{"compound": "gaseous MoCl3(OiPr)", "system": "name: trichloro(isopropoxo)molybdenum", "method": "ωB97M-V without VV10//ωB97X-D3(BJ)", "dipole moment [D]": 4.37}
{"compound": "diamond cubic Si", "system": "Fᵢ-Oᵢ pair, charge -1, Cs symmetry, atom: the defect's O, with 2 Si as neighbours", "method": "r²SCAN", "on-site force constant (stiffest axis, with all other atoms held) [eV/Å²]": 45.2, "on-site force constant (middle axis, with all other atoms held) [eV/Å²]": 13.6, "on-site force constant (softest axis, with all other atoms held) [eV/Å²]": 1.84}
{"compound": "gaseous GaCl2(NH3)", "system": "name: amminedichlorogallium", "method": "r²SCAN-D4//ωB97X-D3(BJ)", "remark": "not checked against measurements", "vertical ionization energy [eV]": 8.05, "adiabatic ionization energy [eV]": 6.75, "vertical electron affinity [eV]": 1.30, "adiabatic electron affinity (the anion is in loosely held pieces) [eV]": 2.24, "anion vertical detachment energy (the anion is in loosely held pieces) [eV]": 3.74}
{"compound": "gaseous OsBr3", "system": "name: osmium tribromide", "method": "ωB97X-D3(BJ)", "Hirshfeld charge on the Os atom [e]": 0.23, "least positive Hirshfeld charge on one Br atom [e]": -0.10, "most positive Hirshfeld charge on one Br atom [e]": -0.02, "Hirshfeld spin population on the Os atom": 2.28, "lowest Hirshfeld spin population on one Br atom": 0.24, "highest Hirshfeld spin population on one Br atom": 0.25}
{"compound": "wurtzite AlN with B on 16.7% of the cation sites", "system": "(0001) film at +2% biaxial strain, one quasi-random Al40B8N48 cell, single domain", "method": "r²SCAN+rVV10", "clamped-ion piezoelectric constant e33 [C/m²]": -0.36, "internal-strain part of the piezoelectric constant e33 [C/m²]": 2.19, "clamped-ion elastic constant C33 [GPa]": 481}
{"compound": "(101) surface of α-cristobalite SiO₂ with 4.9 Q³ silanols/nm²", "system": "band of the rock of CH3 bonded to Si (the highest in wavenumber of 4 such; one mode per cell) at the reacting site after the step O-H* + SiMe3Cl → O-SiMe2Cl* + CH4, 1.6 nm² cell", "method": "r²SCAN+rVV10", "remark": "such values missed their lab check in r2SCAN+rVV10; the product may have lower forms", "harmonic wavenumber [cm-1]": 868}
{"compound": "reaction Al(CH₃)₂* + TiI₄* → Al(CH₃)₂I* + TiI₃* on the Al-terminated Al₃Ti(110) surface", "method": "rev-vdW-DF2", "remark": "the saddle is only one stage's, and another may be higher; DFT didn't follow the whole path; further bonds break past the saddle", "Ti-I distance in the transition state (breaking bond) [Å]": 3.83, "Al-I distance in the transition state (forming bond) [Å]": 2.93, "magnitude of the transition state's imaginary frequency (rigid slab) [cm-1]": 31, "net Bader charge on the adsorbate in the transition state [e]": -1.39, "zero-point correction to the forward barrier [eV]": 0.00}
{"compound": "gas-phase dissociation Zr(OEt)⁻ → Zr + OEt⁻", "method": "ωB97M-V//ωB97X-D3(BJ)", "remark": "not checked against measurements; an atom's spin-orbit lowering may be too small", "dissociation energy at 0 K [eV]": 3.50}
{"compound": "pristine TiN(100)", "system": "N atom (bonded to C and N, and to Ti of the surface) of intact adsorbed 1,2,4-triazole, coverage 0.86 per nm²", "method": "r²SCAN on r²SCAN+rVV10 geometries", "Bader charge of N (ground state) [e]": -0.81, "Bader charge of N (with the core hole, counting its charge) [e]": -0.88, "adsorbate's gain of Bader electrons with the core hole (which overstates the charge transfer)": 0.93}
{"compound": "gaseous CuCl(PF3)", "system": "name: chloro(trifluorophosphine)copper", "method": "B2GP-PLYP-D3(BJ)//ωB97X-D3(BJ)", "remark": "not checked against measurements", "vertical ionization energy [eV]": 10.18, "vertical electron affinity [eV]": 0.15, "adiabatic electron affinity [eV]": 0.89, "anion vertical detachment energy [eV]": 3.72}
{"compound": "clean (0001) facet of Ru", "system": "reaction tBuCOOH → O2CtBu* + H* (by O-H scission; tBuCOOH = pivalic acid), 1.01 nm² cell", "method": "r²SCAN+rVV10", "remark": "not checked against measurements", "reaction energy (from the separated reactants to the adsorbed products, with the surface annealed) [eV]": -2.40}
{"compound": "H-terminated Ge(111)", "system": "reaction Si3H8(g) + H* → SiH3* + Si2H6(g) (exchange with a surface group; the two bonds swap partners) at a surface Ge atom, 1.25 nm² cell", "method": "rev-vdW-DF2//r²SCAN+rVV10", "remark": "not checked against measurements", "adsorption energy before reaction (negative if bound) [eV]": -0.31, "reaction energy (from the separated reactants to the separated products) [eV]": -0.37, "reaction energy (from the separated reactants to the adsorbed products, before desorption) [eV]": -0.61, "desorption energy of the gaseous product [eV]": 0.24}
{"compound": "GaN(0001) slab in which three of every four top gallium atoms carry OH and the fourth carries H₂O", "system": "reaction OH* + BuSH → SBu* + H2O (BuSH = butanethiol), 1.05 nm² cell", "method": "HSE06-D3(BJ)//r²SCAN+rVV10", "remark": "not checked against measurements; other bonds change too; the polar slab has an unscreened field; the slab has a lower form", "reaction energy (from the separated reactants to the adsorbed products) [eV]": -0.76, "reaction energy (from the separated reactants to the separated products) [eV]": -0.26, "desorption energy of the gaseous product [eV]": 0.51}
{"compound": "reaction Rh(Me-amd)* → Rh(CH3NC(CH3)NCH2)* + H* on Rh(111)", "system": "Me-amd: N,N'-dimethylacetamidinate", "method": "RPBE//rev-vdW-DF2", "remark": "this method puts whole depositions too far uphill", "reaction energy (each species adsorbed separately) [eV]": -0.05}
{"compound": "beta-Si₃N₄ (0001) surface, 6.0 NH₂/nm² + 6.0 NH/nm²", "system": "reaction N-Ti(NMe2)3* + NH3 → N-Ti(NH2)(NMe2)2* + HNMe2 (co-reactant's ligand exchange; following N-H* + Ti(NMe2)4 → N-Ti(NMe2)3* + HNMe2; the grafted Ti is bonded to one NH of the surface), 1.50 nm² cell", "method": "r²SCAN+rVV10", "remark": "not checked against measurements", "adsorption energy before reaction (negative if bound) [eV]": -0.43, "reaction energy (from the separated reactants to the separated products) [eV]": 0.01, "reaction energy (from the separated reactants to the adsorbed products, before desorption) [eV]": 0.19}
{"compound": "gaseous YCl3(C2H4)", "method": "PBE0-D3(BJ)", "Y-Cl distance (centre to ligand) [Å]": 2.447, "Y-C distance (centre to ligand) [Å]": 2.846, "intrinsic atomic orbital charge on the central Y [e]": 1.21, "Bader charge on the central Y [e]": 2.12}
{"compound": "gaseous BiS", "system": "name: bismuth monosulfide", "method": "PBE0-D3(BJ)//ωB97X-D3(BJ)", "remark": "not checked against measurements", "vertical ionization energy [eV]": 7.85, "adiabatic ionization energy [eV]": 7.87, "vertical electron affinity [eV]": 1.47, "adiabatic electron affinity [eV]": 1.64, "anion vertical detachment energy [eV]": 1.64}
{"compound": "the reaction CH3* → CH2* + H* on Cu(111)", "method": "rev-vdW-DF2", "remark": "not checked against measurements", "reaction energy (each species adsorbed separately) [eV]": 0.78}
{"compound": "gas-phase dissociation C6F5 → C6F4 (SMILES Fc1c#cc(F)c(F)c1F) + F", "system": "parent molecule: pentafluorophenyl radical", "method": "ωB97M-V//ωB97X-D3(BJ)", "remark": "not checked against measurements", "bond dissociation energy at 0 K [eV]": 3.92}
{"compound": "amorphous Al2O3 with 7.2 F per nm²", "system": "surface Al atom (bonded to 4 O, and to F of the adsorbate; 3.0 Å below the adsorbate-free surface's top heavy atom) beside reacted HF (split into F (on Al) and H (on O)), coverage 0.90 per nm²", "method": "r²SCAN ΔSCF on r²SCAN+rVV10 geometries", "remark": "its lab check passed, but had no case like this; one small patch, and a learned potential made the glass; the surface is metastable, as it has a lower form; other products may be lower", "core-level Al 2p3/2 binding-energy shift (relative to the substrate's own line) [eV]": 0.70, "initial-state part of the Al 2p3/2 shift (relative to the substrate's own line) [eV]": 0.47, "final-state (screening) part of the Al 2p3/2 shift (relative to the substrate's own line) [eV]": 0.23}
{"compound": "low-density amorphous InGaZnO₄ (5.24 g/cm³)", "system": "O atom (bonded to 1 In and 2 Ga; 3.07 Å from the defect) at an O vacancy (charge +2; the missing O was bonded to 2 In and 1 Ga; nearest metals In at 2.4 Å, Ga at 2.5 Å, In at 2.6 Å, Ga at 3.2 Å and In at 3.4 Å)", "method": "r²SCAN", "remark": "such values missed their lab check; a learned potential made the glass", "quadrupole coupling C_Q of ¹⁷O [MHz]": 4.93, "field-gradient asymmetry η": 0.32}
{"compound": "monoclinic (P21/c) HfO2 with N on 1.56% of the anion sites and F on 1.56% of the anion sites", "system": "stress-free, Hf32O62NF cell", "method": "DFT-LDA", "mean static permittivity (at fixed strain)": 17.3, "lowest principal static permittivity (at fixed strain)": 14.3, "middle principal static permittivity (at fixed strain)": 18.0, "highest principal static permittivity (at fixed strain)": 19.6}
{"compound": "t-HfO₂ (P42/nmc)", "system": "clamped to the polar phase's (011) plane at 0% biaxial strain, in its own lowest orientation", "method": "r²SCAN", "remark": "the same calculation in r2SCAN+rVV10 missed its lab check; functionals disagree widely", "mean static permittivity (at fixed strain)": 164.7, "static permittivity normal to the film (at fixed strain, with its fourfold axis in the film's plane)": 308.4, "lowest principal static permittivity (at fixed strain)": 16.5, "middle principal static permittivity (at fixed strain)": 169.2, "highest principal static permittivity (at fixed strain)": 308.4}
{"compound": "splitting of chemisorbed CH₃CH into adsorbed CH₂CH and a hydrogen adatom on Si-terminated WSi₂(112) with the tetragonal structure", "method": "harmonic transition-state theory on optB88-vdW//rev-vdW-DF2", "remark": "the same calculation in rev-vdW-DF2 missed its lab check on barriers", "log10 of the backward rate constant in s⁻¹ (300 °C, per site at unit coverages)": 3.2}
{"compound": "free-electron attachment to vapor-phase AlH(NH₃) releasing one hydrogen atom and leaving Al(NH₃)⁻ as a loosely bound adduct of its fragments", "method": "PBE0-D3(BJ)//ωB97X-D3(BJ)", "remark": "not checked against measurements", "thermochemical threshold energy at 0 K [eV]": 2.72}
{"compound": "isolated system of one neutral aluminum atom and one neutral platinum atom", "system": "lowest electronic state found, relative to the separate atoms", "method": "scalar-relativistic Hartree-Fock", "remark": "not checked against measurements; lacks spin-orbit coupling, which matters here", "interaction energy (0.9 Å apart) [eV]": 186.6, "interaction energy (1 Å apart) [eV]": 118.5, "interaction energy (1.1 Å apart) [eV]": 74.91, "interaction energy (1.2 Å apart) [eV]": 47.01, "interaction energy (1.3 Å apart) [eV]": 29.22, "interaction energy (1.4 Å apart) [eV]": 17.78}
{"compound": "SnO2 (P42/mnm) with Mo on 4.17% of the Sn sites (1.1×10²¹ cm⁻³)", "system": "periodic array of neutral dopants, at the undoped r2SCAN lattice, no spin-orbit coupling", "method": "LAK on r²SCAN geometries", "remark": "not checked against measurements", "dopant scattering potential for electrons (rms matrix element times cell volume, between states 0.65 Å⁻¹ apart and 1.50 eV from the band edge) [eV Å³]": 55}
{"compound": "one F atom on free-standing graphene with a six-atom hole (one ring) whose 6 rim atoms each carry one H", "method": "RPBE-D3(0) on r²SCAN+rVV10 geometries", "remark": "r2SCAN+rVV10 missed the one such barrier measured; the top is no saddle, but the path's highest minimum; only between two bound sites, not for getting free; partly strain, at r2SCAN+rVV10's lattice constant", "barrier to pass through the sheet from where it lands [eV]": 0.00}
{"compound": "the transition state of the gas-phase ligand exchange Ru(Me-amd)2(CO)2 + AlH3 → RuH(Me-amd)(CO)2 + AlH2(Me-amd)", "system": "singlet path, step 1 of 2; Me-amd: N,N'-dimethylacetamidinate", "method": "ωB97X-D3(BJ)", "magnitude of the imaginary frequency [cm-1]": 200, "Ru-Al distance (additional bond between the two reactants) [Å]": 3.13, "Ru-Al Mayer bond order (additional bond between the two reactants)": 0.12, "total Hirshfeld charge on the first reactant's atoms [e]": 0.34}
{"compound": "gas-phase ion-pair formation e⁻ + SiH3(tBu) → SiH2(tBu)⁺ + H⁻ + e⁻", "method": "B2GP-PLYP-D3(BJ)//ωB97X-D3(BJ)", "remark": "not checked against measurements", "thermochemical threshold energy at 0 K [eV]": 10.19}
{"compound": "Pd on S's site in free-standing monolayer 2H-WS2", "method": "rev-vdW-DF2", "remark": "a lower bound, as the guest's own compounds aren't counted; not checked against measurements", "formation energy when neutral (W-rich, with Pd from fcc Pd) [eV]": 1.51, "formation energy when neutral (S-rich, with Pd from fcc Pd) [eV]": 2.75}
{"compound": "polar orthorhombic (Pca21) ZrO2 with Y on 12.5% of the cation sites and W on 6.25% of the cation sites", "system": "stress-free, one quasi-random Zr26Y4W2O64 cell, single domain, axis 1 the long one and 3 along the polarization as counted from fluorite", "method": "HSE", "remark": "not checked against measurements", "elastic constant C11 [GPa]": 277, "elastic constant C22 [GPa]": 355, "elastic constant C33 [GPa]": 362, "elastic constant C23 [GPa]": 117, "elastic constant C13 [GPa]": 78, "elastic constant C12 [GPa]": 104}